DFT results

Task: estimate the r²SCAN result for AlN in the flat-layer P6_3/mmc-type hexagonal structure (planarity imposed), with Mg on 16.7% and Si on 16.7% of cation sites (epitaxially strained to the (0001) plane of the wurtzite phase at +1% biaxial strain, single Al₃₂Mg₈Si₈N₄₈ SQS) (remark: not checked against measurements).
Answer: energy relative to the wurtzite film 371.8 meV per formula unit